{"compound": "AuAg2Cu2In7", "space_group": "P2, monoclinic", "system": "under 4 GPa pressure", "method": "DFT-LDA", "calculated band gap [eV]": 0.00}
{"compound": "ordered LiTa0.5Nb0.5O3", "space_group": "Fm-3m, cubic", "method": "HSE06@PBE", "calculated band gap [eV]": 3.83}
{"compound": "VSeTe", "system": "two-dimensional (2D) nanosheet, uniaxial ΔL/L_0 = +1.5% along the in-plane direction orthogonal to a shortest lattice vector", "method": "GGA-PBE", "calculated band gap [eV]": 0.00}
{"compound": "Hf6AlSiC4", "space_group": "P-6m2, hexagonal", "system": "in the unit cell of Ti6AlSiC4", "method": "revPBE", "calculated band gap [eV]": 0.00}
{"compound": "lead selenide", "system": "two-dimensional (2D) nanosheet", "method": "HSE", "calculated band gap [eV]": 1.70}
{"compound": "zinc selenide", "system": "(001)-plane biaxial strain: -1%", "method": "HSE06@PBE", "calculated band gap [eV]": 2.38, "expt.": "unstrained ZnSe (F-43m): band gap = 2.6 eV (300 K)"}
{"compound": "NbWCo6", "space_group": "P-6m2, hexagonal", "system": "(0001)-plane biaxial strain: -1.2%", "method": "LDA (VWN)", "calculated band gap [eV]": 0.00}
{"compound": "Cu10Hg2Sb4S13", "space_group": "I-42m, tetragonal", "system": "(001) biaxial strain, ε_∥ = +2%, ε_⊥ = 0", "method": "GGA-PBEsol", "remark": "doubtful: the gap is so narrow that the bands may be crossed or inverted", "calculated band gap [eV]": 0.11}
{"compound": "ZrSiO4", "space_group": "F-43m", "method": "HSE", "calculated band gap [eV]": 6.42, "expt.": "ZrSiO4 (body-centred tetragonal, I41/amd): band gap = 6.5 eV (approximate experimental value)"}
{"compound": "ordered Hf0.25Ti0.75N", "space_group": "C2/m, monoclinic", "system": "(100)-plane biaxial strain: -2%", "method": "r²SCAN", "calculated band gap [eV]": 0.00}
{"compound": "cubic BiAlO3", "method": "GGA-PBE", "calculated band gap [eV]": 1.64}
{"compound": "gray arsenic", "system": "pressure: 2 GPa, input structure: R-3m", "method": "r2SCAN+rVV10", "calculated band gap [eV]": 0.00, "expt.": "As (amorphous) at ambient pressure: band gap = 1.18 eV (300 K)"}
{"compound": "HfSnSSe3", "space_group": "P3m1, trigonal", "system": "(0001)-plane biaxial strain: -1%", "method": "PBE0", "calculated band gap [eV]": 1.66}
{"compound": "ordered Hf0.25Zr0.75O2", "space_group": "P-4m2, tetragonal", "method": "PBE0@PBE", "calculated band gap [eV]": 6.89}
{"compound": "Ga2Al4As3Sb3", "space_group": "Cm, monoclinic", "system": "sheared by +6.75% between the [100] and [010] axes", "method": "PBE0@PBE", "calculated band gap [eV]": 1.40}
{"compound": "Li2TaSbO6", "space_group": "R-3", "method": "r2SCANh", "calculated band gap [eV]": 4.31}
{"compound": "rock-salt MgS", "space_group": "Fm-3m", "method": "PBE+D3(BJ)", "calculated band gap [eV]": 2.85}
{"compound": "Ag2SnF6", "space_group": "P-31m, trigonal", "method": "GGA-PBE", "calculated band gap [eV]": 1.23}
{"compound": "In4Ga2As3Sb3", "space_group": "Amm2", "system": "at 3 GPa", "method": "r²SCAN", "calculated band gap [eV]": 0.00}
{"compound": "cubic perovskite BTO", "method": "HSEsol", "calculated band gap [eV]": 3.08, "expt.": "band gap = 3.41 eV (thermal gap from high-temperature equilibrium conductivity (above 600 C), conductivity minimum vs PO2)"}
{"compound": "ordered AlP0.5As0.5", "space_group": "R3m, rhombohedral", "method": "HSE", "calculated band gap [eV]": 2.12}
{"compound": "ZrTaF6", "space_group": "I4/mmm, tetragonal", "method": "HSE", "calculated band gap [eV]": 0.00}
{"compound": "Hf3Si5C8", "space_group": "P-4, tetragonal", "method": "DFT-LDA", "calculated band gap [eV]": 0.39}
{"compound": "SnMoS4", "space_group": "P-6m2, hexagonal", "system": "under 0.5 GPa pressure", "method": "rev-vdW-DF2", "remark": "doubtful: the gap is so narrow that the bands may be crossed or inverted", "calculated band gap [eV]": 0.07}